First-principles data

| crystal | case | method | remark | net spin within the atom's Voronoi cell [electrons] |
|---|---|---|---|---|
| baddeleyite-type HfO2 | complex formed by a substitutional Al impurity at the Hf site and a substitutional Al impurity at the Hf site, charge -1, spin 1/2, about C1 symmetry, nucleus: Hf with 7 O at 2.03 to 2.32 Å, 4.81 Å from the atom with the most spin | DD-PBE0 on HSE06 geometries | this charge is never the stable one | 0.000 |